Task: estimate the ωB97X-D3(BJ) result for gaseous Hf(OMe)4(PMe3)⁺ (doublet, cation of: tetramethoxo(trimethylphosphine)hafnium).
Answer: E_ZPE 7.654 eV

Task: estimate the ωB97X-D3(BJ) result for gaseous Ti(vinyl)(NMe2)3⁺ (doublet, rearranged, cation of: tris(dimethylamido)(vinyl)titanium).
Answer: E_ZPE 7.842 eV

Q: What does ωB97X-D3(BJ) give for gaseous Y(NH2)(OEt)2 (name: amidodiethoxoyttrium)?
A: The E_ZPE is 4.459 eV.

Q: What does ωB97X-D3(BJ) give for gaseous Co(CO)2(NO)(py)⁺ (doublet, cation of: dicarbonyl(nitrosyl)(pyridine)cobalt)?
A: The E_ZPE is 3.106 eV.

Task: estimate the ωB97X-D3(BJ) result for gaseous Mg(EtCp)(NH2) (name: amido(ethylcyclopentadienyl)magnesium).
Answer: E_ZPE 4.496 eV

Q: What does ωB97X-D3(BJ) give for gaseous SeH(hmds)⁺ (doublet, cation of: (bis(trimethylsilyl)amido)hydridoselenium)?
A: The E_ZPE is 6.523 eV.